Simulation summary

Calculations on Zn in place of one Si atom in the top plane of the Mo/Si-terminated tetragonal MoSi2(110) surface with rev-vdW-DF2 yield a perpendicular height of zinc measured from the outermost atoms of the clean surface of 0.26 Å, a Δr(Zn) relative to the lattice site of 0.27 Å, a closest zinc–silicon contact distance of 2.55 Å, a closest zinc–molybdenum contact distance of 2.74 Å, a Bader effective charge of Zn of 0.12 e and a largest host-lattice atomic displacement u_max of 0.10 Å.